DFT results

[transition-state theory on r²SCAN+rVV10 (no better than guessing on published processes)] bare Ru(0001) against SiOCH (modelled by methylated amorphous SiO2 with 2.8 Si-CH3 and 1.4 OH per nm²), initial uptake of tricarbonyl(trimethylenemethane)ruthenium after the inhibitor pentanenitrile (100 Pa; a layer with a one-molecule gap in each cell wherever it stays), 10 Pa precursor partial pressure (remark: this method missed its lab check on sticking probabilities; first steps on ideal surfaces, not a film's selectivity; one patch of a glass that a learned potential made; the limits are for a further step that takes 1 s or no time; the slab may have a lower form; this approach missed its lab check on selectivity; uptake on Ru(0001) may be too high; uptake on SiOCH may be too low): lower bound on log10 of the ratio of uptake rates, Ru(0001) to SiOCH, at 250 °C = 9.7, lower bound on log10 of the ratio of uptake rates, Ru(0001) to SiOCH, at 350 °C = 8.9, upper limit of the log10 uptake-rate ratio Ru(0001)/SiOCH at 250 °C = 11.1, upper limit of the log10 uptake-rate ratio Ru(0001)/SiOCH at 350 °C = 12.2